Calculated properties

Formula, Space group, System, Method, Remark, Result
Ca1 Ni1 Zn1(10-11) surface, "P-62m, no. 189", non-spin-polarized, DFT (r2SCAN), -, surface energy 0.96 J/m²
δ-yttrium sulfide, "P21/m, no. 11", -, DFT (r2SCAN), -, bulk modulus 71 GPa
Ti5NbC3, C2/m, -, DFT-PBEsol, -, volume 13.1 Å³ per atom
CdGaPS, R3m, -, hybrid DFT (HSE06), -, calculated least direct gap 2.20 eV; calculated band gap with spin-orbit coupling 2.17 eV
Au1 Nb1, "P4/nmm, no. 129", -, DFT (r2SCAN), -, formation energy -0.12 eV per atom
Co2 Ir1, "Cmcm, no. 63", -, DFT (r2SCAN), -, density 13.95 g/cm³; energy above competing phases 52 meV/atom; cohesive energy 5.47 eV/atom; states at Fermi level 0.91 per eV per atom
pyrite cobalt disulfide(100) surface, -, -, DFT (r2SCAN), -, work function 4.75 eV
Ir3 Ni8(113) surface, "C2/m, no. 12", -, DFT (r2SCAN), -, work function 5.10 eV
Cs5 Te3, "I4/m, no. 87", -, HSEsol, -, volume 46.9 Å³ per atom
scandium pyrogermanate, "P-1, no. 2", -, DFT (r2SCAN), -, bulk modulus 74 GPa
orthorhombic BeSiN2, Pna21, -, hybrid DFT (HSE06), -, calculated least direct gap 6.67 eV
Ag1 In2 Y1(314) surface, "I4/mmm, no. 139", -, DFT (r2SCAN), perhaps lowered by a distortion, surface energy 1.02 J/m²